First-principles data

C54 TiSi<sub>2</sub> (011) twin boundary with Mg substituting for Ti, 0.88 solute atoms per nm², with a the shortest axis and c the longest / RPBE (remark: not checked against measurements) / E<sub>seg</sub> at the most stable site vs. the same site type in bulk TiSi<sub>2</sub> (negative if bound): -0.64 eV